First-principles data

Al2In4P2As3Sb (P1) was studied in DFT-HSE06 (remark: doubtful: it includes the strain energy of another functional's geometry), where its energy of mixing from Al6P2As3Sb and In6P2As3Sb in the Cm structure equals -1.848 meV/atom.